Task: estimate the HSE06 hybrid DFT result for Na2HfF6 in R3.
Answer: ΔE_f -3.51 eV atom⁻¹

Task: estimate the r2SCAN+U result for CaAg2MnCl6 in P21/m.
Answer: ΔE_f -1.51 eV atom⁻¹

Q: What does r2SCAN+rVV10 give for Mg(SO3F)2·2H2O in P21/c?
A: The ΔE_f is -1.67 eV atom⁻¹.

Q: What does r2SCAN meta-GGA give for YMgTl in P-62m?
A: The ΔE_f is -0.45 eV atom⁻¹.

Task: estimate the GGA-PBE result for Fe3Co4Ge in Im-3m.
Answer: ΔE_f -0.10 eV atom⁻¹

Q: What does r2SCAN meta-GGA give for SrEu(CO3)2 in R3m?
A: The ΔE_f is -2.40 eV atom⁻¹.

Task: estimate the r2SCAN meta-GGA result for V5C2N3 in I4/mmm.
Answer: ΔE_f -0.94 eV atom⁻¹

Task: estimate the r2SCAN+U result for Mn2CrTiO6 in P1.
Answer: ΔE_f -2.48 eV atom⁻¹

Task: estimate the r2SCAN meta-GGA result for TiVRuGa in F-43m.
Answer: ΔE_f -0.51 eV atom⁻¹

Q: What does r2SCAN meta-GGA give for AuNbS2 in P63/mmc?
A: The ΔE_f is -0.95 eV atom⁻¹.

Task: estimate the HSE06 hybrid DFT result for LiTl2LuF6 in P63mc.
Answer: ΔE_f -2.99 eV atom⁻¹

Task: estimate the HSE06 hybrid DFT result for BaSr(O2)2 in P4/mmm.
Answer: ΔE_f -1.88 eV atom⁻¹

Task: estimate the GGA-PBE result for AgF3 in Cmmm.
Answer: ΔE_f -0.95 eV atom⁻¹

Q: What does r2SCAN+rVV10 give for LiBS2 in I-42d?
A: The ΔE_f is -0.93 eV atom⁻¹.

Q: What does r2SCAN meta-GGA give for RuNb4N3H2 in P-6m2?
A: The ΔE_f is -0.89 eV atom⁻¹.

Q: What does r2SCAN+rVV10 give for Na6CaSe4 in P63mc?
A: The ΔE_f is -1.35 eV atom⁻¹.